{"formula": "Ca2LaNi4In2", "sg": "C2/m, monoclinic", "xc": "r2SCAN", "absorption cross section per unit volume of a small sphere in water from 400 to 700 nm [μm²/μm³]": 22, "absorption cross section per unit volume of a small sphere in water from 700 to 1350 nm [μm²/μm³]": 6.7}
{"formula": "SrLaIr", "sg": "P2_1/m, monoclinic", "xc": "r2SCAN", "absorption cross section per unit volume of a small sphere in water from 400 to 700 nm [μm²/μm³]": 21, "absorption cross section per unit volume of a small sphere in water from 700 to 1350 nm [μm²/μm³]": 8.2}
{"formula": "La2TiRh4As3", "sg": "P-4m2", "xc": "r2SCAN", "absorption cross section per unit volume of a small sphere in water from 400 to 700 nm [μm²/μm³]": 11, "absorption cross section per unit volume of a small sphere in water from 700 to 1350 nm [μm²/μm³]": 5.1}
{"formula": "LaYAl2", "sg": "Imm2, orthorhombic", "xc": "r2SCAN", "absorption cross section per unit volume of a small sphere in water from 400 to 700 nm [μm²/μm³]": 14, "absorption cross section per unit volume of a small sphere in water from 700 to 1350 nm [μm²/μm³]": 4.3}
{"formula": "Ca2Pt3CuGe4", "sg": "P-4m2, tetragonal", "xc": "r2SCAN", "absorption cross section per unit volume of a small sphere in water from 400 to 700 nm [μm²/μm³]": 31, "absorption cross section per unit volume of a small sphere in water from 700 to 1350 nm [μm²/μm³]": 5.0}
{"formula": "ScZr2InC", "sg": "P4/mmm, tetragonal", "xc": "r2SCAN", "absorption cross section per unit volume of a small sphere in water from 400 to 700 nm [μm²/μm³]": 8.7, "absorption cross section per unit volume of a small sphere in water from 700 to 1350 nm [μm²/μm³]": 3.6}
{"formula": "Ce2CmO6", "sg": "P-3m1, trigonal", "xc": "r2SCAN", "absorption cross section per unit volume of a small sphere in water from 400 to 700 nm [μm²/μm³]": 8.4, "absorption cross section per unit volume of a small sphere in water from 700 to 1350 nm [μm²/μm³]": 1.2}
{"formula": "La2Ga7Al", "sg": "P-4m2", "xc": "r2SCAN", "absorption cross section per unit volume of a small sphere in water from 400 to 700 nm [μm²/μm³]": 11, "absorption cross section per unit volume of a small sphere in water from 700 to 1350 nm [μm²/μm³]": 3.5}
{"formula": "Zr3Ni", "sg": "P4/mmm, tetragonal", "xc": "r2SCAN", "absorption cross section per unit volume of a small sphere in water from 400 to 700 nm [μm²/μm³]": 15, "absorption cross section per unit volume of a small sphere in water from 700 to 1350 nm [μm²/μm³]": 3.5}
{"formula": "ScTe5", "sg": "Cmcm, orthorhombic", "xc": "r2SCAN+rVV10", "absorption cross section per unit volume of a small sphere in water from 400 to 700 nm [μm²/μm³]": 23, "absorption cross section per unit volume of a small sphere in water from 700 to 1350 nm [μm²/μm³]": 3.6}
{"formula": "ordered Ta0.25Nb0.75V2", "sg": "P3m1, trigonal", "xc": "r2SCAN", "absorption cross section per unit volume of a small sphere in water from 400 to 700 nm [μm²/μm³]": 9.5, "absorption cross section per unit volume of a small sphere in water from 700 to 1350 nm [μm²/μm³]": 2.9}
{"formula": "BaIr2Zn5", "sg": "Immm", "xc": "r2SCAN", "absorption cross section per unit volume of a small sphere in water from 400 to 700 nm [μm²/μm³]": 24, "absorption cross section per unit volume of a small sphere in water from 700 to 1350 nm [μm²/μm³]": 6.7}